Computed values

crystal  space group  case  method  remark  result
Fe4Pt4Ni5  P-1  Ga substituting for Ni (next to 4 Fe and 8 Ni), 1 in 10  HSE06  -  density of states N(E) averaged over approximately EF ± 0.4 eV 0.336 states/eV per atom; spin polarization P close to the Fermi level -32.60 %; M_tot per cell 35.74 μ_B; maximum site-projected spin moment 3.517 μ_B
CdS  Pmmn  (010) surface, 6.4 Å film  r2SCAN  -  surface energy per unit area 0.33 J/m2
AgCu9  P4/mmm  -  EAM (force field)  -  mean atomic volume 12.4 Å³/atom
rubidium manganese iodide Rb2MnI6  Fm-3m, #225  -  PBEsol  -  mean atomic volume 37.6 Å³/atom
CNSc4  C2/m, #12  (010)-oriented surface, 8.1 Å film  HSE06  -  density of states N(E) averaged over approximately EF ± 0.2 eV 0.629 states/eV per atom
palladium zirconium antimonide PdZrSb2  -  (100)-oriented film, about 8 Å thick (on the ordered crystal's own axes)  LDA  -  work function 4.44 eV
manganese cobalt aluminum boride MnCoAlB2  Amm2, #38  (010)-oriented surface, 8.7 Å film  HSEsol  doubtful: it includes the strain energy of another functional's geometry  surface energy per unit area 3.37 J/m2
TaNbSn  I4mm  neutral Ta vacancy, 27-atom cell  r2SCAN  -  average outward movement of the atoms coordinating the defect site -0.005 Å; maximum host-atom displacement Δr_max 0.083 Å
gallium aluminum antimonide GaAlSb2  C222, #21  -  r2SCAN  -  a-axis length 3.171 Å; unit cell dimension b 7.683 Å; unit cell dimension c 7.711 Å
NiSn4  P4/nbm  Al substituting for Sn, 12.5% Al  HSE06  doubtful: this method may have relaxed the cell to another structure than the given one  density of states N(E) averaged over approximately EF ± 0.4 eV 0.335 states/eV per atom
tungsten molybdenum germanide W5Mo5Ge6  P1, #1  -  SOGGA  -  density of states N(E) averaged over approximately EF ± 0.4 eV 0.647 states/eV per atom
titanium tantalum germanide TiTa2Ge6  C222, #21  -  PET-OMAD-S (machine-learned potential)  -  minimum optical phonon frequency ω_min at the Γ point (imaginary modes negative) 94.85 cm⁻¹